1. thermal ALD of Ru films on a Ru(0001) substrate by alternating pulses of Ru(η4-C4H6)(η6-C6H5Et) and O3, doses: 10 Pa for 2 s then 100 Pa for 10 s, with 5 s purges, PhEt: ethylbenzene: a mean-field microkinetic model on rev-vdW-DF2 (worse than guessing on published processes) (remark: this model missed its lab check; the precursor already loosens a ligand as it lands; the model has no sink for the precursor's carbon, so any that stays limits growth; self-limited growth) net Ru loading per cycle at T = 400 °C 2.9 atoms/nm²
2. amorphous gallium zinc oxide with an atomic Ga:Zn ratio of 1:2, O atom (bonded to 3 Ga; 4.00 Å from the defect) at interstitial H (charge +1; as a hydroxyl; nearest metals Ga at 2.4 Å, Zn at 2.4 Å, Zn at 2.4 Å, Zn at 2.7 Å and Zn at 2.9 Å): HSE06 on r²SCAN geometries (remark: such values missed their lab check; a learned potential made the glass; includes a lasting rearrangement of the glass) ¹⁷O quadrupolar coupling constant C_Q 5.81 MHz
3. Si monovacancy on C54 TiSi2(111) with Si termination, ideal cut, with a the shortest axis and c the longest: r²SCAN + transition-state theory with r²SCAN vibrations (remark: this method missed its lab check on pure metals' adatoms; another, rearranged cut of this plane is lower; the path runs obliquely to this direction) log10 of the defect diffusivity perpendicular to [-110] in cm²/s at 300 °C -13.1, log10 of the mass-transfer surface diffusivity δs·Ds in cm^3/s across [-110] at 100 °C, stoichiometric composition -35.1, log10 of the mass-transfer surface diffusivity δs·Ds in cm^3/s across [-110] at 300 °C, stoichiometric composition -26.4, log10 of the mass-transfer surface diffusivity δs·Ds in cm^3/s across [-110] at 400 °C, stoichiometric composition -24.0
4. antipolar orthorhombic (Pbca) ZrO2 doped with 6.25 cat.% Al, charge-compensated by oxygen vacancies on 1.56% of the O sites, lattice-matched to the polar phase's (111) plane under -1% biaxial strain, own minimum-energy orientation, cation disorder from a single Zr30Al2O63 SQS: r²SCAN+rVV10 ECN of Al 4.8, average bond distance of Al to its bonded neighbors 1.900 Å, ECN of Zr 6.7, average bond distance of Zr to its bonded neighbors 2.142 Å, ECN of O 3.3, average bond distance of O to its bonded neighbors 2.121 Å
5. gas-phase dissociative electron attachment e⁻ + GeMe(OMe)2 → GeMe(OMe)⁻ + OCH3: ωB97M-V//ωB97X-D3(BJ) (remark: not checked against measurements) 0 K thermochemical threshold energy 1.71 eV
6. amorphous indium gallium zinc oxide with an atomic ratio of In:Ga:Zn = 3:1:1, O atom (bonded to 2 In, 1 Ga and 1 Zn; 3.51 Å from the defect) at an O vacancy holding one H (charge -1; as H on metal; the missing O was bonded to 3 In; nearest metals In at 1.8 Å, In at 2.0 Å, In at 2.5 Å, Zn at 2.6 Å and In at 3.6 Å): DFT-r2SCAN (remark: such values missed their lab check; a learned potential made the glass; metals trap two of the electrons, and in HSE06 such forms are almost never as stable as charge +1) ¹⁷O quadrupolar coupling constant C_Q 2.69 MHz, quadrupolar asymmetry parameter ηQ 0.43
7. previously bare (111) facet of bixbyite-phase In2O3 on which O atoms at an areal density of 6.8 nm⁻² have each been replaced with 2 Cl, 1.78 nm² surface cell: HSE06//r²SCAN+rVV10 (remark: a rebuilt layer, which a real surface needn't reach) vacuum-referenced VBM of the slab's upper half -8.66 eV, lowest empty level of the top half of the slab, measured from vacuum -4.70 eV
8. initially clean Ge(100)-p(2×2) with buckled dimers after adsorption of 3.1 N atoms per nm², removal of one surface atom as Ge(g), 1.28 nm² surface cell: rev-vdW-DF2//r²SCAN+rVV10 (remark: not checked against measurements; a rebuilt layer, which a real surface needn't reach; an upper bound) energy of removal at the most favourable site found, using surface ligands where any are needed 4.56 eV
9. decomposition of surface-bound HCHO to surface-bound CH2 and oxygen adatom on Mo(321): rev-vdW-DF2 (remark: this method missed its lab check) Ea from the adsorbed reactant 0.22 eV, energy of the activated complex relative to the reactant in the gas phase -2.30 eV
10. hexagonal lanthanum oxide, vanadium replacing La, lowest-energy structure taken separately for each charge: DFT-HSE06 (remark: the supercell may bias an open shell's anisotropy; not checked against measurements) biaxial strain coefficient of the formation energy ((001) plane, tensile strain positive) in charge state +1, Fermi energy at the valence-band maximum 181 meV/%, strain derivative of the defect formation energy for uniaxial stress along [100] (tensile strain positive), charge state +1, EF at the VBM, minimum over defect orientations 22 meV/%, maximum strain derivative of the defect formation energy over orientations, uniaxial tension along [100], charge state +1, Fermi level at the VBM 35 meV/%
11. zinc-blende ZnS [F-43m], Sn on Zn's site, net spin 0 μB at charge +2 and 1 μB at charge +1: DFT-HSE06 (remark: such energies were too low in their lab check) vertical transition energy for radiative electron capture, initial charge state +2 1.01 eV, E_abs for electron photoemission to the conduction band from q = +1 (vertical) 2.45 eV, vertical transition energy for radiative hole capture, initial charge state +1 0.93 eV, vertical hole photoionization energy of the defect in charge state +2 2.37 eV
12. the gas-phase reaction AsH2(NMe2) → AsH2 + NMe2: a collision-limit estimate on ωB97M-V//PBE0-D3(BJ) (remark: not checked against measurements) upper-limit estimate of log10(k∞ / s⁻¹) at T = 200 °C -5.7, upper-limit estimate of log10(k∞ / s⁻¹) at T = 300 °C -1.5, upper-limit estimate of log10(k∞ / s⁻¹) at T = 400 °C 1.4